Calculated properties

In2NAs [P-4m2] by GGA-PBEsol (remark: doubtful) -> DOS near E_F (about ±0.2 eV) 0.160 states/eV per atom
antifluorite Rb2S [Fm-3m], at 6 GPa by HSE06 hybrid DFT -> calculated minimum vertical band gap 4.146 eV
rhombohedral ordered Sc0.5Ga0.5N [R-3m] by HSE06 hybrid DFT -> calculated band-gap energy 2.6 eV
CrB-type CaSi [Cmcm] by GGA-PBEsol -> λ_e-ph 0.257, electronic mean free path ℓ at 300 K 8.567 nm
cubic Sb1 Sn1 Ta6 [Pm-3] by vdW-DF-cx -> DOS near E_F (about ±0.4 eV) 0.855 states/eV per atom
ferroelectric LiNbO3 [R3c], at 16 GPa by GGA-PBE -> electron effective mass m* 1.12 mₑ
hexagonal Cu2 La1 [P6/mmm] by GGA-PBEsol -> Debye temperature (elastic) 202.7 K
rhombohedral Pb1 Se1 Sn1 Te1 [R3m] by PET-OMAD-S (machine-learned potential) (remark: without LO-TO splitting) -> highest phonon wavenumber at q = 0 (without LO–TO splitting) 120 cm⁻¹